the reaction SiICH3* → CH3* + SiI* on Si-terminated hexagonal MoSi2(10-11); optB88-vdW//rev-vdW-DF2 (remark: not checked against measurements); reaction energy for separately adsorbed reactants and products -0.04 eV
Ni3Al (space group Pm-3m), C trapped at a vacancy of Ni, C next to 5 Ni, including the vacancy's formation, C taken from diamond, removed Ni referred to the pure element; r²SCAN (remark: not checked against measurements; run without spin, though r2SCAN would give the crystal moments); solution energy without ZPE correction 1.14 eV
Al/Co-terminated CoAl(110): Al(Me-amd)(CH3)* -> Al(CH3)* + Me-amd*, Me-amd: N,N'-dimethylacetamidinate; harmonic transition-state theory on RPBE//rev-vdW-DF2; log10(kf/s⁻¹) at 200 °C 8.1; log10(kf/s⁻¹) at 300 °C 8.7; log10(kf/s⁻¹) at 400 °C 9.1; log10(k_rev/s⁻¹) at 300 °C, per site at unit coverages 6.8
rutile GeO2, (Si_Ge–V_O) defect complex, charge 0, atom: O with 1 Si at 1.67 Å and 2 Ge at 1.90 Å, 1.7 Å from the defect; HSE06 ΔSCF on r²SCAN geometries (remark: such values missed their lab check); change in oxygen 1s binding energy from its perfect-crystal value 0.73 eV
amorphous mixed oxide of indium, gallium and zinc in the atomic proportions 1:3:6, O atom (neighbours Zn at 1.85 Å (which has 3 O), Zn at 1.90 Å (4 O), Zn at 1.94 Å (4 O); 2.81 Å from the defect) at an O vacancy (charge 0; the missing O was bonded to 1 In, 1 Ga and 1 Zn; nearest metals Ga at 1.7 Å, In at 1.8 Å, Zn at 2.5 Å, Zn at 3.3 Å and Zn at 3.5 Å); LAK with a full core hole on r²SCAN geometries (remark: such values missed their lab check; a learned potential made the glass); O K-edge onset energy relative to that of the same atom in the defect-free cell -0.41 eV; O K-edge XAS centroid shift vs. the same atom in the defect-free structure -0.03 eV
CoSi2 (space group Fm-3m), free-standing 1.12 nm thick (111) film, 11 atomic layers, both faces Si-terminated and cut 1.53 Å above the next Si layer, 300 K, current along [10-1]; PBEsol on rescaled r²SCAN geometries (remark: not checked against measurements); ballistic conductance per unit width at E − EF = -0.2 eV 11.6 G₀/nm; ballistic conductance per unit width at E − EF = -0.1 eV 10.6 G₀/nm; ballistic conductance per unit width at E − EF = +0.1 eV 10.6 G₀/nm; ballistic conductance per unit width at E − EF = +0.2 eV 10.3 G₀/nm
wet-etch step in which aqueous OH⁻ breaks the Ge-O bond of the SiGe oxide model GeF3-OSiH3, 1 M etchant, 3 more waters treated explicitly, associative channel; LC-ωPBE-D3(BJ)/SMD//B3LYP-D4 (remark: this method missed its lab check); reactant-complex free energy at 25 °C, referenced to the free reactants 42.0 kJ mol⁻¹; free energy of intermediate 1 (adduct) at 25 °C with respect to the separated reactants -111.6 kJ mol⁻¹; Gibbs free energy of TS2 (Ge–O bond formation) relative to the separated reactants at 25 °C -98.0 kJ mol⁻¹; G(INT2, adduct) − G(separated reactants) at 25 °C -113.2 kJ mol⁻¹; Gibbs energy ΔG of transition state 3 (involving 2 hydrogen transfers) at 25 °C referenced to the reactants at infinite separation -83.1 kJ mol⁻¹; G_rel of the 3rd intermediate (adduct, T = 25 °C, zero at isolated reactants) -96.1 kJ mol⁻¹
clean Si0.25Ge0.75(001)-2×1, band of the rock of SiH3 bonded to Si (mixed with the motion of the slab's own bonds; 2 modes per cell) at the reacting site after the step SiH4(g) → SiH3* + H* (at the two atoms of one dimer (bare Si and bare Si)), cell area 2.5 nm²; r²SCAN+rVV10 (remark: the product may have lower forms); intensity-weighted harmonic frequency ΣI_iω_i/ΣI_i 516 cm⁻¹; ω_harm (D in place of H) 407 cm⁻¹
reaction Ir(cod)(Cp)* + O* → Ir(cod)* + cyclo[CH(O)CHCHCHCH]* on Ir(111), cod: 1,5-cyclooctadiene; harmonic transition-state theory on optB88-vdW//rev-vdW-DF2 (remark: the same calculation in rev-vdW-DF2 missed its lab check on barriers; the path may rise further; only an estimate, as no saddle converged); log10 of the site-normalized forward rate constant in s⁻¹ at unit coverages, 200 °C -0.4; log10 of the site-normalized forward rate constant in s⁻¹ at unit coverages, 300 °C 2.0; log10 of the site-normalized forward rate constant in s⁻¹ at unit coverages, 400 °C 3.7; log10(k_rev/s⁻¹) at 300 °C, per site at unit coverages -17.6
monoclinic (P21/c) ZrO2 with Ce on 6.25% of the cation sites, clamped to the polar phase's (111) plane at -3% biaxial strain, in its own lowest orientation, one quasi-random Zr30Ce2O64 cell; r²SCAN+rVV10; mean atomic charge of Ce from Bader analysis 2.40 e; mean atomic charge of Zr from Bader analysis 2.68 e; mean atomic charge of O from Bader analysis -1.33 e
hydroxylated α-quartz SiO2(0001) with 9.7 geminal silanols per nm², etch step (*O)2SiF2 + HF(g) + H2O(g) → (*O)SiF3 + *OH + H2O(g) (HF breaking the Si-O back bond, with H2O as the proton's relay), 1.44 nm² surface cell; rev-vdW-DF2//r²SCAN+rVV10 (remark: not checked against measurements); pre-reaction coadsorption energy of both molecules, negative when bound -1.30 eV; reaction energy at infinite separation of both reactants and products 0.07 eV; overall reaction energy at the most favorable site found, separated reactants to separated products -0.29 eV; ΔE_rxn (separated reactants → adsorbed products, before desorption) -0.52 eV
the reaction CH2CHCH* → CHCHCH* + H* on Mo(110); rev-vdW-DF2 (remark: this method missed its lab check); energy barrier for the surface reaction from the adsorbed initial state 0.39 eV
InGaZnO4 (space group P2/m, No. 10), Zn_In, Ga and Zn ordered in rows, charge 0, spin 1/2, on the In site with 6 O at a mean 2.19 Å, about C2h symmetry; PBEsol on HSE06 geometries; total net spin on gallium atoms 0.00 electrons; total net spin on indium atoms -0.01 electrons; total net spin on oxygen atoms 0.83 electrons; total net spin on zinc atoms 0.18 electrons
polar orthorhombic (Pca21) Hf0.5Zr0.5O2 with La on 12.5% of the cation sites and Ta on 12.5% of the cation sites, stress-free, one quasi-random Hf12Zr12La4Ta4O64 cell, single domain, axis 1 the long one and 3 along the polarization as counted from fluorite; DFT-LDA (remark: not checked against measurements); d33,f of a substrate-clamped film along the c axis -6.48 pm/V
He–Fe pair (neutral atoms, isolated), lowest-lying electronic state obtained; scalar-relativistic r²SCAN; HOMO level at 0.6 Å separation -5.45 eV; HOMO level at 0.7 Å separation -5.52 eV; HOMO level at 0.8 Å separation -4.86 eV; HOMO level at 0.9 Å separation -4.60 eV; HOMO level at 1 Å separation -4.39 eV; HOMO level at 1.1 Å separation -4.23 eV
amorphous mixed oxide of indium, gallium and zinc in the atomic proportions 1:1:2, O atom (neighbours Ga at 1.87 Å (which has 4 O), Zn at 1.92 Å (3 O), Zn at 2.03 Å (4 O), In at 2.52 Å (6 O); 3.32 Å from the defect) at an O vacancy (charge +1; the missing O was bonded to 2 In and 2 Zn; nearest metals Zn at 1.7 Å, In at 2.3 Å, In at 2.8 Å, Zn at 3.1 Å and Ga at 3.1 Å); LAK on r²SCAN geometries (remark: a learned potential made the glass; it may ionize in a larger cell; this form is never the stable one in HSE06); s contribution to the local spin moment in the PAW sphere 0.011 electrons; p spin population ρp inside the atom's PAW sphere 0.074 electrons